r²SCAN predicts that a Ti interstitial (Ti_{i}) in ordered Hf0.5Zr0.5O2 (P21) (an ordered alloy) (remark: this charge state isn't settled) has a QTAIM charge of the Ti atom with the defect in the +4 charge state of 2.26 e, a QTAIM charge of the Ti atom with the defect in the +3 charge state of 1.97 e, a QTAIM charge of the Ti atom with the defect in the +2 charge state of 1.65 e, a QTAIM charge of the Ti atom with the defect in the +1 charge state of 1.46 e and a QTAIM charge of the Ti atom with the defect in the 0 charge state of 1.21 e.
r2SCAN+rVV10 gives a top Ti atom (originally bonded to 5 O) carrying 2 HCOO (the surface has 2 H on its O atoms) on TiO2 (rutile, P4₂/mnm, clean (110) surface) (1.15 nm² cell) (remark: a state may be metastable; sensitive to the slab's thickness) a QTAIM charge of the Ti atom of 2.35 e, a total net charge on the ligands (Bader) of -1.31 e, an outward displacement of the Ti atom of 0.66 angstrom, a shortest surface bond of the Ti atom of 1.91 angstrom and a N_b(Ti–surface), remaining of 5.
r²SCAN predicts that a Ti-for-Zn substitution (Ti_{Zn}) in sphalerite SeZn has a QTAIM charge of the Ti atom with the defect in the +2 charge state of 1.73 e, a QTAIM charge of the Ti atom with the defect in the +1 charge state of 1.60 e and a QTAIM charge of the Ti atom with the defect in the 0 charge state of 1.35 e.